First-principles data

film of hexagonal La(0001) on ZrN(100)
functional: r²SCAN+rVV10
work of separation: 1.91 J/m²
shortest interfacial contact distance: 2.65 Å
ΔΦ (La relative to ZrN): 1.17 eV

Zr2Ta2NbAl15 (space group P4/mmm)
functional: DFT (PBEsol)
volumetric mass density: 5.33 g/cc
formation energy ΔE_cp relative to the most competing phases: 43 meV per atom
N(E_F): 0.34 per eV per atom

P63mc GaN(10-10) on Fm-3m HfO2(111)
functional: r²SCAN+rVV10
work of separation: 1.75 J/m²
shortest interfacial contact distance: 1.93 Å
interfacial dipole: 0.232 eV

PtTe2 monolayer/Sb(0001)
functional: r²SCAN+rVV10
ideal work of separation (unrelaxed): 0.310 J/m²
interlayer spacing at the contact: 3.18 Å
WF of the contact: 4.36 eV
shift of the vacuum level caused by the 2D overlayer: -0.0496 eV

I41/a CaMoO4(001) on I41/a CaWO4(001)
functional: r²SCAN+rVV10
work of separation: 1.48 J/m²
shortest interfacial contact distance: 2.42 Å
interfacial dipole: 0.0213 eV

film of Ir(110) on Pd16S7(110)
functional: r²SCAN+rVV10
shortest interfacial contact distance: 2.32 Å

Ti5Si3 on CdSe(10-10)
functional: r2SCAN meta-GGA
interfacial energy: 0.450 J/m²

film of HfB2(10-11) on AlP(110)
functional: r²SCAN+rVV10
remark: this method failed a lab check: work of separation
work of separation: 1.94 J/m²

R-3c Ni3C(10-14) on Fd-3m Si(110)
functional: r²SCAN+rVV10
remark: this method failed a lab check: work of separation
work of separation: 4.31 J/m²

Fm-3m CaS(100) on R-3m GaGeTe(0001)
functional: r²SCAN+rVV10
work of separation: 0.261 J/m²
shortest interfacial contact distance: 3.60 Å
interfacial dipole: -0.176 eV

Ti6SnO (space group P63/m)
functional: r2SCAN meta-GGA
remark: the magnetic order is undecided
net magnetization: 0.09 μB per atom

PbCd7Te8 (space group F-43m)
functional: r²SCAN+rVV10
volumetric mass density: 5.78 g/cc
atomisation energy per atom: 2.46 eV atom⁻¹